DFT results

crystal, case, theory, remark, ¹¹⁵In quadrupolar coupling constant C_Q [MHz], asymmetry ηQ of the quadrupole coupling tensor
a-InGaZnO4, "In atom (with a share of the trapped electrons; neighbours O at 2.15, 2.16, 2.19 and 2.20 Å; nearest metal Ga at 2.92 Å; 4.7 Å from the defect) at an O vacancy holding one H (charge -1; as H on metal; the missing O was bonded to 2 Ga and 1 Zn; nearest metals Ga at 1.9 Å, Zn at 2.5 Å, Ga at 2.9 Å, Ga at 3.1 Å and In at 3.6 Å)", HSE06 on r2SCAN geometries, "such values missed their lab check, which had only other elements; a learned potential made the glass; metals trap two of the electrons, and in HSE06 such forms are almost never as stable as charge +1; includes a lasting rearrangement of the glass", 189, 0.29